Computed values

According to PBEsol, the Rb4HCl3 (110) surface (P4/mmm) (9.7 Å thick) has a calculated band gap of 2.92 eV. According to PBE, Bi at the Si position (BiSi) in FeB-type titanium monosilicide (1 out of 16) has a lattice constant a of 6.591 Å, a lattice constant b of 3.695 Å, a lattice constant c of 5.051 Å, a mean distance from the doped site to its 9 nearest neighbours of 2.760 Å and a change in volume per atom of 3.143 %. At the AM05 level, a neutral Nb vacancy (VNb) in NbSiC2 (R3m) (supercell size: 28 atoms) (remark: doubtful) shows a density of states within about 0.4 eV of the Fermi level of 0.274 states/eV per atom. At the PBEsol level, a neutral Cu interstitial defect (Cu_i) in Lu2Y2La2O9 (P3m1) (supercell size: 45 atoms) (remark: doubtful) shows a net spin moment of the cell of 0.267 μB and a largest spin moment on one atom of 0.080 μB. According to PBEsol, Na4SiGeO6 (Cm) has a longitudinal speed of sound in a polycrystal of 5.862 km/s, a transverse speed of sound in a polycrystal of 3.238 km/s and an elastic Debye temperature of 452.0 K. According to r2SCAN, the zinc-blende niobium mononitride (110) surface (F-43m) (16.8 Å thick) has a surface energy of 0.32 J/m². According to PBEsol, Hf2Ag (I4/mmm) has a density of states within about 0.4 eV of the Fermi level of 0.490 states/eV per atom. At the HSE06 level, the Hg2CdMg2S2Te3 (010) surface (Cm) (4.4 Å thick) shows a calculated smallest direct gap of 2.948 eV. At the r2SCAN level, the face-centered cubic ruthenium metal (001) surface (5.6 Å thick) shows a work function of 4.92 eV. Measurements on Ru (P63/mmc) find a work function of 5.52 eV ((001) face). According to SevenNet-0+D3(BJ) (machine-learned potential), yttrium niobate (P2/c) has a shear modulus (Hill average) of 59.89 GPa, a Young's modulus (Hill average) of 157.9 GPa, a Poisson's ratio (Hill average) of 0.318, a longitudinal speed of sound in a polycrystal of 6.403 km/s, a transverse speed of sound in a polycrystal of 3.305 km/s and an elastic Debye temperature of 475.9 K. According to PBE, Ge2BiSbTe5 (Cm) has a lattice constant a of 13.84 Å, a lattice constant b of 6.046 Å, a lattice constant c of 9.818 Å, a density of 6.183 g/cm³, a mean distance to the nearest neighbour of 2.876 Å and a mean distance from Sb to its 6 nearest neighbours of 3.104 Å. According to PBEsol, the chalcopyrite cadmium germanium phosphide (110) surface (6.1 Å thick) has an ionization energy of 5.45 eV. According to PBEsol, the WHfO4 (001) surface (P21/c) (10.2 Å thick) (remark: doubtful: it includes the strain energy of another functional's geometry) has a surface energy of 0.87 J/m². At the PET-OMat-S (machine-learned potential) level, TiTaSi4 (F222) shows a formation energy of -0.52 eV per atom. At the PBEsol level, Li at the Cu position (LiCu) in delafossite cuprous aluminate (R-3m) (1 out of 7) shows a substitution energy of -1.94 eV. According to PBE, a neutral In vacancy (VIn) (next to 2 As and 2 P) in In4PAs2Sb (Pmm2) (supercell size: 32 atoms) has a mean outward shift of the defect site's first shell of neighbours of -0.228 Å and a largest shift of a host atom of 0.304 Å. According to PET-MAD-S 1.6 (machine-learned potential), a neutral Cu vacancy (site 2 of 3) in AuCuSn2 (R3) (24-atom cell, from the pure elements) has a formation energy of 0.36 eV. According to PBEsol, Sb substituting for Ti in TiSnO4 (F-43m) (1 in 4) has a lattice constant a of 8.698 Å, a mean distance from the doped site to its 4 nearest neighbours of 1.920 Å and a change in volume per atom of 3.198 %. At the PBE level, the zirconium silicon telluride (100) surface (P4/nmm) (3.7 Å thick) shows a work function of 4.46 eV. According to PBEsol, the BeZrSi (11-20) surface (P63/mmc) (9.3 Å thick) has a mean distance to the nearest neighbour of 2.353 Å, a distance between the film's outermost nuclei of 7.613 Å and a shortest distance between two atoms of 2.140 Å. At the PBE level, GaScO3 (R3c) shows a volume of 11.0 Å³ per atom. According to PBE, a (110) surface slab of gallium(III) arsenide (thickness of about 10 Å, with substitution of the outermost As by N) has a work function of 4.74 eV. At the PBEsol level, the W3Ti (100) surface (C2/m) (8.9 Å thick) shows a work function of 4.84 eV. At the SevenNet-l3i5 (machine-learned potential) level, GaInSc2O6 (R3) shows a volume of 11.8 Å³ per atom. According to LDA, MoW3S2O6 (Cm) (remark: doubtful: it includes the strain energy of another functional's geometry) has a formation energy of -2.00 eV per atom. According to PBEsol, Ba at the La position (BaLa) in cubic Laves phase Ir2La (1 out of 8) has a density of states within about 0.4 eV of the Fermi level of 0.688 states/eV per atom. According to PBEsol, the Li2HCl (11-20) surface (R-3m) (11.6 Å thick) has a calculated band gap of 3.59 eV. At the PW91 level, Hg at the Au position (HgAu) (site 4 of 5) in Au5Ag9 (P3m1) (20% Hg doping) (remark: doubtful) shows a density of states within about 0.4 eV of the Fermi level of 0.284 states/eV per atom. At the PBE level, a neutral Ga vacancy (VGa) (site 2 of 2) in AlGaInN3 (Cm) (supercell size: 36 atoms) (remark: doubtful) shows a net spin moment of the cell of 3 μB. At the revPBE level, tetragonal tungsten disilicide shows a density of states within about 0.4 eV of the Fermi level of 0.125 states/eV per atom. At the HSEsol level, SnTi2HfY4O14 (C2/m) shows a calculated band gap of 4.62 eV. At the HSEsol level, a neutral Cl vacancy (VCl) in Tl2Cs2Cl3F3 (R3m) (supercell size: 30 atoms) shows a calculated widest gap near the Fermi level of 1.589 eV, a calculated gap between filled and empty levels of 0.903 eV, a net spin moment of the cell of 1 μB and a largest spin moment on one atom of 0.176 μB.